## Si dangling bond (backed by two O and one Si) with added S near the interface of SiO2 on Si(110), 1.4 Å into the amorphous SiO2 from interface 1
HSE06 hybrid DFT results
remark: one site in one model; the site was built around H, so may be tight; a lower structure may be missing; the passivant also bonds to other atoms; not checked against measurements
S binding energy at fixed charge state q = +1 (free-atom reference, positive = bound): 2.96 eV
S binding energy at fixed charge state q = 0 (free-atom reference, positive = bound): 3.18 eV
S binding energy at fixed charge state q = -1 (free-atom reference, positive = bound): 4.75 eV
binding energy relative to an isolated S atom with the Fermi level at the Si valence band maximum (positive = bound): 2.96 eV
S binding energy with respect to the isolated atom, Fermi energy at the centre of the Si band gap (positive if binding is favourable): 3.73 eV
binding energy Eb with respect to a free S atom (EF at the Si CBM, Eb > 0 if bound): 4.34 eV